optB88-vdW gives MnFeCoSn (F-43m, cubic) (on the lattice of MnFeCoGa) a DOS near E_F (about ±0.2 eV) of 0.643 states/eV per atom, a mean carrier speed at the Fermi energy of 1.735 10⁵ m/s, a spin polarization ratio near the Fermi energy of 85.97 % and a max. atomic spin moment m_s of 2.607 μB.